amorphous In-Ga-Zn oxide (In:Ga:Zn = 1:4:1), O atom (bonded to 1 In and 2 Ga; 3.43 Å from the defect) at an O vacancy holding one H (charge -1; as H on metal; the missing O was bonded to 2 Ga and 1 Zn; nearest metals Ga at 1.5 Å, Ga at 1.5 Å, Zn at 2.1 Å, Zn at 3.5 Å and Zn at 3.6 Å) by r²SCAN (remark: not checked against measurements; a learned potential made the glass; metals trap two of the electrons, and in HSE06 such forms are almost never as stable as charge +1; without the cell's charged background, about 0.2 eV higher per unit of positive charge; with the core hole its sign may differ) -> initial-state chemical shift of the O 1s binding energy from its mean in the defect-free film 0.00 eV, initial-state ΔBE(O 1s) vs. the same atom without the defect 0.00 eV
amorphous oxide of In and Zn in the atomic ratio 1:3, O atom (bonded to 1 In and 3 Zn; 2.56 Å from the defect) at an O vacancy holding one H (charge -1; as H on metal; the missing O was bonded to 1 In and 3 Zn; nearest metals Zn at 1.5 Å, Zn at 1.9 Å, In at 2.2 Å, Zn at 2.7 Å and Zn at 2.9 Å) by r²SCAN (remark: not checked against measurements; a learned potential made the glass; it may ionize in a larger cell; metals trap two of the electrons, and in HSE06 such forms are almost never as stable as charge +1; without the cell's charged background, about 0.2 eV higher per unit of positive charge; with the core hole its sign may differ) -> initial-state chemical shift of the O 1s binding energy from its mean in the defect-free film -0.06 eV, initial-state ΔBE(O 1s) vs. the same atom without the defect 0.09 eV
amorphous Ga-Zn oxide (Ga:Zn = 2:1), O atom (bonded to 3 Ga and 1 Zn; 2.90 Å from the defect) at an O vacancy holding two H (charge +2; as one H on metal and a hydroxyl; the missing O was bonded to 2 Ga and 1 Zn; nearest metals Ga at 1.7 Å, Zn at 2.0 Å, Ga at 2.5 Å, Zn at 2.9 Å and Ga at 3.1 Å) by r²SCAN (remark: not checked against measurements; a learned potential made the glass; includes a lasting rearrangement of the glass; without the cell's charged background, about 0.2 eV higher per unit of positive charge; with the core hole its sign may differ) -> initial-state chemical shift of the O 1s binding energy from its mean in the defect-free film 0.08 eV, initial-state ΔBE(O 1s) vs. the same atom without the defect -0.17 eV
amorphous oxide of In and Zn in the atomic ratio 5:1, O atom (bonded to 1 In and 3 Zn; 3.23 Å from the defect) at an O vacancy (charge 0; the missing O was bonded to 1 In and 2 Zn; nearest metals Zn at 1.6 Å, Zn at 1.6 Å, In at 1.8 Å, In at 3.1 Å and In at 3.6 Å) by r²SCAN (remark: not checked against measurements; a learned potential made the glass; with the core hole its sign may differ) -> initial-state chemical shift of the O 1s binding energy from its mean in the defect-free film 0.09 eV, initial-state ΔBE(O 1s) vs. the same atom without the defect 0.07 eV